First-principles data

Compound  Space group  System  Theory  Remark  Result
CuRh8(110)  I4/mmm  16.9 Å thick film  DFT-PBEsol  -  density of states within about 0.2 eV of the Fermi level 1.698 states/eV per atom
Zn6Cd6S9Te2Se  P31m  -  DFT-r2SCAN  -  volume 24.2 Å³ per atom
WTa4C5  I4/mmm  -  MACE-MPA-0 (machine-learned potential)  without LO-TO splitting  highest zone-center phonon 587 cm⁻¹
Pb2K2AsSb  P3m1  neutral Sb_i, supercell size: 24 atoms, reference: pure elements  PBEsol+D3(BJ)  doubtful: it includes the strain energy of another functional's geometry  formation energy 1.25 eV
Au2In2SnBi  Cm  -  r2SCAN+SOC  doubtful: it includes the strain energy of another functional's geometry  energy of mixing from AuInBi and AuInSn in the R-3m structure -1.728 meV/atom
Nb2CN  P63/mmc  P substituting for C, 1 in 8  PET-OMAD-S (machine-learned potential)  -  substitution energy -0.13 eV
Cu2TlCsCl4(100)  I222  11.1 Å thick film  DFT (LDA)  -  ionization energy 5.42 eV
SnGe2Se2Te(110)  Cmc21  17.1 Å thick film  HSEsol  -  calculated smallest direct gap 1.198 eV
wurtsalt ZrZnN2  P3m1  Si_N (6-fold site), site fraction 1/18  DFT-HSE06  -  calculated widest gap near the Fermi level 0.966 eV; calculated gap between filled and empty levels 0.966 eV; net spin moment of the cell 1 μB; largest spin moment on one atom 0.281 μB
HgCu2SiS2Se2  C2  -  HISS  -  calculated widest gap near the Fermi level 1.819 eV; calculated gap between filled and empty levels 1.819 eV
SnY4Te4(010)  C2/m  6.4 Å thick film  DFT-PBEsol  -  surface energy 0.90 J/m²
L12 AlPt3(311)  -  7.0 Å thick film  DFT (LDA)  -  calculated band gap 0.00 eV
CrTaP  P-62m  -  DFT-r2SCAN  -  bulk modulus 274 GPa
BaBF5(100)  Pmn21  12.4 Å thick film  DFT-HSE06  -  calculated smallest direct gap 8.616 eV
Zr2Mg(10-11)  C2/m  10.9 Å thick film  DFT-r2SCAN  -  mean distance to the nearest neighbour 3.062 Å; distance between the film's outermost nuclei 8.975 Å; shortest distance between two atoms 2.991 Å
RhOsSr2O6  R-3  -  DFT-HSE06  -  magnetic moment 0.30 μB per atom